Calculated properties

* Al_Zr near the a-ZrO2/a-Al2O3 interface, 4.7 Å deep in the a-ZrO2 layer measured from interface 1, bonded to 6 O: HISS (remark: one site in one model; shallow levels aren't counted) stable charge state at the VBM of amorphous ZrO2 1 e, stable defect charge for the Fermi level at the bottom of the conduction band of amorphous ZrO2 -1 e